rutile-type CaBr2 (P42/mnm), (001) surface, 4.4 Å film
functional: DFT (r2SCAN)
surface energy γ: 0.2 J m-2

AlGaIn2As4 (010) surface (Cm, #8), 6.2 Å thick
functional: DFT (PBE)
remark: doubtful: it includes the strain energy of another functional's geometry
surface energy γ: 0.6 J m-2

YbTe (Fm-3m), (001) surface, 9.3 Å film
functional: DFT (r2SCAN)
surface energy γ: 0.4 J m-2

Al3GaN3P (11-20) surface (P3m1, #156), 6.6 Å thick
functional: revPBE
remark: doubtful: it includes the strain energy of another functional's geometry
surface energy γ: 0.9 J m-2

InAgSe2 (100) surface (P4/nmm, #129), 7.9 Å thick
functional: PET-OMat-S (machine-learned potential)
surface energy γ: 0.2 J m-2

ZrZnO3 (11-20) surface (R3c, #161), 7.9 Å thick
functional: rigid-ion Morse (force field)
surface energy γ: 2.2 J m-2

PtNiGa2 (P4/mmm), (110) surface, 8.5 Å film
functional: DFT (PBE)
remark: doubtful: it includes the strain energy of another functional's geometry
surface energy γ: 0.6 J m-2

AlGa2PAs2 (100) surface (I-4m2, #119), 7.9 Å thick
functional: DFT (PBEsol)
surface energy γ: 0.8 J m-2

rutile SnO2 (001) surface (P4_2/mnm, #136), 9.6 Å thick
functional: rigid-ion Morse (force field)
surface energy γ: 2.5 J m-2

Ni2InSb (Pmn21), (100) surface, 3.8 Å film
functional: DFT-LDA
remark: doubtful: it includes the strain energy of another functional's geometry
surface energy γ: 1.1 J m-2

AuCu2Sn3 (C2/m), (110) surface, 8.2 Å film
functional: DFT-LDA
surface energy γ: 1.2 J m-2

ordered PbS0.8Se0.2 (100) surface (I4/mmm, #139), 8.3 Å thick
functional: vdW-DF-C09
remark: doubtful: it includes the strain energy of another functional's geometry
surface energy γ: 0.6 J m-2

δ′-NbN (P63/mmc), (11-20) surface, 8.9 Å film
functional: DFT (PBEsol)
remark: doubtful: it includes the strain energy of another functional's geometry
surface energy γ: 2.8 J m-2

ordered Mo0.5W0.5N (11-20) surface (P-6m2, #187), 7.1 Å thick
functional: DFT (r2SCAN)
surface energy γ: 2.0 J m-2

hcp Ni (0001) surface (P6_3/mmc, #194), 12.1 Å thick
functional: DFT (PBEsol)
surface energy γ: 2.2 J m-2
observed: Ni (Fm-3m): mean surface energy 1.73 J/m²

Mo4Ti (010) surface (Fmmm, #69), 9.0 Å thick
functional: PET-OMAD-S (machine-learned potential)
surface energy γ: 2.7 J m-2